Calculated properties

Nb2GaC MAX phase (space group P63/mmc), (11-20) surface, 7.8 Å film; rev-vdW-DF2; near-Fermi-level density of states (DOS, window half-width ≈ 0.2 eV) 0.652 states/eV per atom
fergusonite GdTaO4(010) slab (space group #15), film thickness 11.0 Å; DFT (PBEsol); E_surf 1.4 J/m2
HfZr2Se3Te3, As substituting for Te (site 3 of 3) in a sheet, 1 out of 9; optB88-vdW (remark: doubtful: it includes the strain energy of another functional's geometry); substitutional energy 0.8 eV
Bi2OS2 (space group #72), As substituting for Bi, 1 out of 12; HSE06 hybrid DFT; lattice parameter a 7.087 Å; b lattice parameter 11.36 Å; c 5.754 Å; mean distance between the dopant and its 2 nearest neighbours 1.789 Å; relative change in volume per atom 3.586 %
Pt-Au-Ga compound PtAuGa2 (space group #164); HSE06 hybrid DFT; near-Fermi-level density of states (DOS, window half-width ≈ 0.4 eV) 0.307 states/eV per atom
UIr2Si2 (space group I4/mmm), neutral U vacancy, 30-atom cell; DFT (PBEsol); near-Fermi-level density of states (DOS, window half-width ≈ 0.4 eV) 1.287 states/eV per atom; spin polarization near the Fermi level 13.86 %; total spin magnetic moment of the cell 3.202 Bohr magnetons; largest local magnetic moment (spin contribution) 1.756 Bohr magnetons
2H-NbSe2, S substituting for Se, 1 out of 16; MACE-MPA-0 (machine-learned potential) (remark: doubtful: it includes the strain energy of another functional's geometry); substitutional energy -0.1 eV
Ta-Pd compound Ta5Pd (space group #123), (110) facet, film thickness 7.0 Å; DFT-LDA; near-Fermi-level density of states (DOS, window half-width ≈ 0.2 eV) 1.330 states/eV per atom
Au-Ag compound Au7Ag6 (space group #166), (10-11) facet, film thickness 13.9 Å; HSE06 hybrid DFT; calculated band-gap energy 0.0 eV
magnesium lead tin selenide MgPbSnSe3 (space group #156), (11-20) facet, film thickness 6.2 Å; DFT-LDA (remark: doubtful: it includes the strain energy of another functional's geometry); E_surf 0.7 J/m2
CsRbHg3Sn2S8 (space group #1); r2SCAN meta-GGA; bulk modulus B 16 GPa
lanthanum aluminum germanide LaAlGe (space group #194), In substituting for Al, 1 out of 12; HSE06 hybrid DFT (remark: doubtful: it includes the strain energy of another functional's geometry); substitutional energy 0.5 eV